First-principles data

* SnSbSe2 (P2_1/m, #11): r2SCAN+rVV10 elastic constant (C44) 9.3 GPa, elastic constant (C55) 16.9 GPa, elastic constant (C66) 21.8 GPa, elastic constant (C15) -1.3 GPa, elastic constant (C25) -1.8 GPa, elastic constant (C35) -1.6 GPa
* SnSrSeS (Pmm2, #25): r2SCAN+rVV10 shifted to the HSE06 gap calculated onset above band gap 0.04 eV, onset of direct absorption at 10 per μm 1.46 eV, efficiency of an ideal solar cell 0.5 μm thick by direct absorption 17.4 %
* La2Rh3GaGe4 (P-4m2): r2SCAN meta-GGA electrons per atom (filled shells, Ge 4p) 2.7, band centre from the Fermi level (filled shells, Ge 4p) -3.30 eV
* Ni3GeB (P63/mmc): r2SCAN meta-GGA elastic constant (C11) 272 GPa, elastic constant (C12) 155 GPa, elastic constant (C13) 162 GPa, elastic constant (C33) 344 GPa, elastic constant (C44) 108 GPa
* gamma-Nb4N3: r2SCAN meta-GGA width of hyperbolic range 0.00 eV, mean interband ε2 from 800 to 2500 nm 32
* Tl5La3 (Cmcm, #63): r2SCAN meta-GGA wavelength (dip in reflectance) 400 nm, reflectance (dip in reflectance) 46 %
* ZnIr2Ti (Fm-3m, #225): r2SCAN meta-GGA volume 14.1 Å³/atom
* Au3RhY4 (P4/mmm, #123): r2SCAN meta-GGA shear modulus 33.4 GPa, Young's modulus 90.2 GPa, Poisson ratio 0.35, density 9.79 g/cm³, hydrostatic bulk modulus 99.6 GPa, universal anisotropy index 0.03
* AuPt4Y (F-43m, #216): r2SCAN meta-GGA mean Bader charge (Y) 1.91 e, mean Bader charge (Pt) -0.42 e, mean Bader charge (Au) -0.24 e
* PtPdGe4 (Pnc2, #30): r2SCAN meta-GGA field gradient Vzz (Pd) 3.47 ×10²¹ V/m², field gradient's asymmetry (Pd) 0.95, quadrupole coupling size (Pd) 55.4 MHz, highest NQR line (Pd) 14.8 MHz
* C10H12CdN2O8S2 (P21/c): r2SCAN+rVV10 mean Bader charge (N) -1.33 e, mean Bader charge (H) 0.29 e, mean Bader charge (Cd) 1.40 e, mean Bader charge (C) 0.18 e, mean Bader charge (O) -1.37 e, mean Bader charge (S) 3.43 e
* YIr4In (F-43m): HSE06 hybrid DFT calculated band gap 0.00 eV